Calculated properties

We ran DFT-r2SCAN on Sr6CaHf(BO3)6 (space group R-3) and found that its vibrational free energy (50 K) is 86 meV/atom, its vibrational free energy (100 K) is 85 meV/atom, its vibrational free energy (200 K) is 75 meV/atom, its vibrational free energy (298 K) is 58 meV/atom, its vibrational free energy (600 K) is -26 meV/atom and its vibrational free energy (1000 K) is -190 meV/atom.